DFT results

Ta at the Σ9 (221)[1-10] symmetric tilt grain boundary in bcc Mo, substituting on the most open Mo site, one solute atom per 0.89 nm² by r²SCAN (remark: this method missed its lab check) -> E_seg vs. substitutional solute in bulk Mo (E_seg < 0: segregation favored) -0.37 eV